DFT results

Formula	Symmetry	Case	Method	Remark	Result
Al<sub>3</sub>PSb<sub>2</sub>	Imm2, orthorhombic	+4.5% (001) biaxial strain, out-of-plane dimension fixed	r²SCAN	-	energy difference ΔE with respect to the unstrained lattice 44.18 meV/atom; half-trace of the in-plane stress tensor (compression negative) 5.468 GPa
Zn<sub>6</sub>S<sub>5</sub>Te	Cm, monoclinic	under uniaxial strain of -1% in the [010] direction	r²SCAN	-	energy difference ΔE with respect to the unstrained lattice 0.609 meV/atom; σ (uniaxial, tension positive) -0.937 GPa
Na<sub>3</sub>H<sub>2</sub>At	I4/mmm, tetragonal	+1% isotropic strain within the (001) plane	r2SCAN+rVV10	-	energy difference ΔE with respect to the unstrained lattice 0.881 meV/atom; half-trace of the in-plane stress tensor (compression negative) 0.638 GPa
CrSbF<sub>6</sub>	R-3, rhombohedral	under +4.5% shear between [1-100] and [0001]	PET-OMat-S (machine-learned potential)	-	energy difference ΔE with respect to the unstrained lattice 2.812 meV/atom; shear stress 1.440 GPa
Sc2PbSnO6	R3	+2% biaxial strain in the (0001) plane	SevenNet-l3i5 (machine-learned potential)	-	energy difference ΔE with respect to the unstrained lattice 8.898 meV/atom; half-trace of the in-plane stress tensor (compression negative) 5.262 GPa
vulcanite copper monotelluride	Pmmn, orthorhombic	+4.5% isotropic strain within the (001) plane	LDA	doubtful	energy difference ΔE with respect to the unstrained lattice 21.05 meV/atom
In<sub>2</sub>ScYN<sub>4</sub>	P4mm, tetragonal	under uniaxial strain of -1% in the [001] direction	PET-OMAD-S (machine-learned potential)	-	energy difference ΔE with respect to the unstrained lattice 0.977 meV/atom; σ (uniaxial, tension positive) -2.405 GPa
Ga<sub>2</sub>MgSe<sub>3</sub>Te	P1, triclinic	under uniaxial strain of +1.5% in the [010] direction, other dimensions fixed	SevenNet-0+D3(BJ) (machine-learned potential)	-	energy difference ΔE with respect to the unstrained lattice 0.946 meV/atom; σ (uniaxial, tension positive) 0.762 GPa
Cd<sub>2</sub>RbCsP<sub>2</sub>	P4mm, tetragonal	+0.8% isotropic strain within the (001) plane	LDA	-	energy difference ΔE with respect to the unstrained lattice 0.678 meV/atom; half-trace of the in-plane stress tensor (compression negative) 0.571 GPa
InSn<sub>3</sub>O	Pm-3m, cubic	-2% isotropic strain within the (001) plane	HSE06	doubtful	energy difference ΔE with respect to the unstrained lattice 6.868 meV/atom
Al<sub>4</sub>GaN<sub>2</sub>P<sub>3</sub>	I-4m2, tetragonal	-1.6% isotropic strain within the (001) plane	LDA	-	energy difference ΔE with respect to the unstrained lattice 4.129 meV/atom; half-trace of the in-plane stress tensor (compression negative) -2.678 GPa
Hf3S3SeTe2	P31m	+3.38% shear strain between [11-20] and [0001]	r2SCAN+D3(BJ)	-	energy difference ΔE with respect to the unstrained lattice 0.790 meV/atom; shear stress 0.274 GPa
tetragonal calcium tungstate	-	under uniaxial strain of +2% in the [001] direction	MACE-MPA-0 (machine-learned potential)	-	energy difference ΔE with respect to the unstrained lattice 1.474 meV/atom; σ (uniaxial, tension positive) 1.747 GPa
zinc-blende aluminum nitride	-	+3% isotropic strain within the (001) plane	PBEsol	-	energy difference ΔE with respect to the unstrained lattice 14.33 meV/atom; half-trace of the in-plane stress tensor (compression negative) 7.040 GPa
NiTiGe	Pnma, orthorhombic	-1.5% isotropic strain within the (001) plane	PET-OMat-S+D3(BJ) (machine-learned potential)	-	energy difference ΔE with respect to the unstrained lattice 5.520 meV/atom; half-trace of the in-plane stress tensor (compression negative) -4.443 GPa
SnGeO4	Pmmm	+4.5% uniaxial strain along [100], other dimensions held	MACE-MPA-0 (machine-learned potential)	-	energy difference ΔE with respect to the unstrained lattice 25.35 meV/atom; σ (uniaxial, tension positive) 15.28 GPa